Simulation summary

crystal  space group  theory  remark  result
Al6CuRu5(123)  No. 71  RPBE  -  surface energy σ 1.96 J m⁻²
AgCdInS3  No. 8  r2SCAN+rVV10  -  incompressibility 62 GPa
olivine-type GeMg2S4  -  HSE  -  calculated Eg (direct) 3.59 eV; bandgap calculated with spin–orbit coupling (SOC) 3.47 eV
CaMn4O8  No. 2  r2SCAN+U  -  G 50 GPa; Young's modulus E 127 GPa
Al2CoNi(102)  No. 123  RPBE  on (102), next to Al and Co  RPBE energy barrier for N2 dissociation from the molecularly adsorbed state 2.36 eV; activation barrier Ea for dissociating gaseous N2 on the surface, calculated with the RPBE functional 2.05 eV; DFT-RPBE transition state energy for dissociative chemisorption of N2 2.051 eV
HgIn2Te(10-17)  No. 166  r2SCAN+rVV10  -  surface energy σ 0.49 J m⁻²
AuGeSm  No. 186  r²SCAN  -  mass density 10.61 g cm⁻³; energy above the convex hull of competing phases -106 meV/atom; density of states at the Fermi level 0.21 per eV per atom
CoGe53  No. 216  r²SCAN  -  maximum magnetic moment on an individual atom 1.44 μ_B; saturation magnetization 0.01 T; absolute value of the spin polarization at EF 34 %; energy gain of the FM state over the most stable alternative spin configuration 93 meV per magnetic atom
X1-Gd2O5Si  -  r2SCAN+U, at the ground state's structure  -  estimated depth of the Ce³⁺ 5d level below the conduction band edge 0.59 eV
O8Sn3Ti  No. 71  HSE  -  calculated E_gap 3.57 eV
K2GeSe4  P21/c  r2SCAN+rVV10  -  average volume per atom 29.7 Å³ per atom
scheelite-type BiNaO8W2  No. 82  HSE06+D3  -  formation energy from the elements -1.95 eV/atom